Q: What does HSE give for GaAgOS [P21/c]?
A: The computed bandgap is 1.92 eV.

Task: estimate the r2SCAN+rVV10 result for BiSBr [Pnma].
Answer: effective mass of holes in the b direction 2.4 mₑ, c-axis hole effective mass 2.8 mₑ and hole effective mass along the a axis 4.2 mₑ

Task: estimate the r²SCAN result for the La-Pd-Ga compound LaPd2Ga5 [Immm].
Answer: color coordinate L* 82, a* (CIELAB colour) -2, CIELAB yellow-blue coordinate b* 2 and C* (CIELAB color) 3

Q: What does r²SCAN give for Pd6Si2B [P-62m]?
A: The cell volume per atom is 13.2 Å³/atom.

Q: What does r²SCAN give for SrPt [Cmcm]?
A: The bare conduction-electron plasma energy Ep is 1.69 eV, the smallest principal value of unscreened ħω_p is 1.11 eV, the lowest bulk plasmon energy is 6.78 eV, the solar absorptance αs (opaque) is 55 %, the visible light transmission (VLT) through a 10 nm film is 36 % and the energy width ΔE of the hyperbolic window is 0.00 eV.

Task: estimate the r2SCAN+rVV10 result for the Mössbauer signal from 121Sb nuclei in Sb2Se [P-3m1].
Answer: average isomer shift relative to InSb -4.19 mm/s

Task: estimate the r²SCAN result for the Sc-Zr-Zn compound ScZrZn4 [F-43m].
Answer: 3d orbital population per Sc atom (occupied states) 2.2, occupied Sc 3d band center relative to the Fermi level -1.16 eV, 4d orbital population per Zr atom (occupied states) 3.6, occupied Zr 4d band center relative to the Fermi level -1.42 eV, 3d orbital population per Zn atom (occupied states) 9.9 and occupied Zn 3d band center relative to the Fermi level -7.30 eV

Q: What does r²SCAN give for NaTl3Mo2O8 (sodium thallium molybdenum oxide) [P-3m1]?
A: The zz component of the Na electric-field-gradient tensor in its principal axis system is -0.75 ×10²¹ V/m², the asymmetry parameter of the electric field gradient at Na is 0.00, the abs(CQ) for Na is 1.90 MHz, the highest zero-field quadrupole resonance frequency of the Na nuclei is 0.949 MHz, the zz component of the Mo electric-field-gradient tensor in its principal axis system is -1.32 ×10²¹ V/m² and the asymmetry parameter of the electric field gradient at Mo is 0.00.

Q: What does r2SCAN+rVV10 give for the La-Bi compound LaBi3 [Pm-3m]?
A: The 450 nm reflectance is 65 %, the 550 nm reflectance is 68 %, the 633 nm reflectance is 72 % and the 650 nm reflectance is 72 %.

Q: What does r2SCAN+rVV10 give for BaAgSn2Se6 [C2/c]?
A: The 5p orbital population per Sn atom (occupied states) is 2.0, the 4p orbital population per Se atom (occupied states) is 4.7 and the occupied Se 4p band center relative to the Fermi level is -2.42 eV.

Task: estimate the r²SCAN result for the Mg-Ti-Pt-Ga compound MgTiPtGa [F-43m].
Answer: 3d orbital population per Ti atom (occupied states) 3.0, occupied Ti 3d band center relative to the Fermi level -2.37 eV, 5d orbital population per Pt atom (occupied states) 9.1, occupied Pt 5d band center relative to the Fermi level -4.11 eV, 4s orbital population per Ga atom (occupied states) 1.4 and occupied Ga 4s band center relative to the Fermi level -7.17 eV

Task: estimate the r²SCAN result for Sr2RhC2 [P-3m1].
Answer: visible light transmission (VLT) through a 10 nm film 38 %, energy width ΔE of the hyperbolic window 0.00 eV and mean imaginary part of the interband dielectric function from 800 to 2500 nm 8.4

Task: estimate the r²SCAN result for the Eu-Pd-Al compound EuPd2Al3 [P6/mmm].
Answer: bulk modulus K 105 GPa

Q: What does HSE give for PrCeGeBr2 [P3m1] (remark: 4f levels left out)?
A: The computed bandgap is 0.56 eV.

Task: estimate the r²SCAN result for Pd7InAs2 (palladium indium arsenide) [I4/mmm].
Answer: shortest Pd–As distance 2.48 Å and shortest Pd–In distance 2.85 Å

Q: What does r²SCAN give for LaTm3S6 (lanthanum thulium sulfide) [P21/m]?
A: The electron DOS effective mass is 0.76 mₑ, the CB effective density of states at 300 K is 1.7e+19 cm^-3, the energy distance from the lowest conduction band to the next is 0.65 eV, the mh* is 0.67 mₑ, the effective hole mass for density of states calculations is 0.84 mₑ and the effective density of states in the valence band at 300 K is 1.9e+19 cm^-3.